Computed values

At the r2SCAN meta-GGA level, the (110) surface plane of HfTi₄Bi₄ (I4/m, #87) shows an electron work function of 4.02 eV.
According to r2SCAN+rVV10, the (001) surface plane of Rh₂Sn (Pnma, #62) has an electron work function of 4.65 eV.
According to r2SCAN meta-GGA, the (11-1) surface of Fe13Ge2 (C2/m) has an electron work function of 4.12 eV.
According to r2SCAN meta-GGA, the (010) surface plane of MgSn₂Bi₂ (Cmc2₁, #36) has an electron work function of 3.93 eV.